DFT results

compound & symmetry & case & theory & remark & result \\
\hline
WAg3 & I4/mmm & - & GGA-PBE & - & calculated VBM–CBM gap 0.00 eV \\
Fe2PBr & R-3m & - & GGA-PBEsol & - & volume 14.4 A^3/atom \\
SnGe2 & C2/m & +1% biaxial strain in the (001) plane & MACE-MPA-0 (machine-learned potential) & - & volume 27.3 A^3/atom \\
RbLi2BaSe4 & I4mm & - & LDA & - & volume 24.2 A^3/atom \\
TaNb2N3 & Immm & at 6 GPa & r²SCAN & - & length of lattice vector a 3.096 Å; length of lattice vector b 4.378 Å; c-axis lattice parameter 9.351 Å; D_calc 10.71 g/cm³; average distance from each atom to its closest neighbor 2.164 Å; shortest bond length from Ta to its first coordination sphere 2.135 Å \\
TiMoCN & R3m & - & TPSS & doubtful: it includes the strain energy of another functional's geometry & E_f -0.81 eV/atom \\
GeSb2Se4 & I-4m2 & - & MACE-MPA-0 (machine-learned potential) & without LO-TO splitting & maximum zone-center phonon frequency (no LO-TO splitting) 142 cm-1 \\
Ruddlesden-Popper Sr2TiO4 & - & +2% biaxial strain in the (110) plane & GGA-PBEsol & doubtful & direction-averaged hole mass m_h (harmonic mean) 1.523 m₀ \\